DFT results

Q: What does r2SCAN with half a core hole give for an O atom (neighbours Ga at 1.83 Å (which has 4 O), Ga at 1.96 Å (5 O), In at 2.10 Å (6 O)) in amorphous InGaZnO4 of low density (4.75 g/cm³) (defect-free, quenched sample 6, 1 eV broadening, energy scale calibrated to ZnO's measured peak) (remark: not checked against measurements; a learned potential made the glass)?
A: The σ_peak (O K-edge absorption, 1st of 3 peaks) is 1.08 Mb, the O K-edge XANES peak height (absolute cross section, 2nd of 3 peaks) is 1.04 Mb and the maximum cross-section of the 3rd of 3 peaks in the O K-edge absorption spectrum is 0.75 Mb.